DD-RSH-CAM predicts that a Re dopant on a Zr site (Re_Zr) in zircon-type ZrSiO₄ has a nearest-neighbour distance d_NN of Re (neighbour: O), charge -3 of 2.06 Å and a rhenium displacement from the lattice site in the -3 charge state of 0.74 Å.
HSE06 predicts that a Re dopant on a Hf site (Re_Hf) in zircon-type HfSiO₄ has a nearest-neighbour distance d_NN of Re (neighbour: O), charge +3 of 1.93 Å, a rhenium displacement from the lattice site in the +3 charge state of 0.00 Å, a nearest-neighbour distance d_NN of Re (neighbour: O), charge +2 of 2.01 Å, a rhenium displacement from the lattice site in the +2 charge state of 0.00 Å, a nearest-neighbour distance d_NN of Re (neighbour: O), charge +1 of 1.99 Å and a rhenium displacement from the lattice site in the +1 charge state of 0.18 Å.